When an O atom (bonded to C and Al, and to Hf of the surface) of intact adsorbed AlMe2(OiPr) on bare monoclinic-phase HfO2 (001) substrate (coverage 0.95 per nm²) is calculated with r2SCAN on r2SCAN+rVV10 geometries (remark: the surface is metastable, as it has a lower form; at best metastable, as a reacted form is lower; a bond of the surface opens), the ground-state Bader charge of O is -1.32 e, the final-state Bader charge of O, including the core-hole charge is -0.78 e and the change in adsorbate Bader electron population from the ground state to the core-hole state (overestimates electron transfer) is 0.20.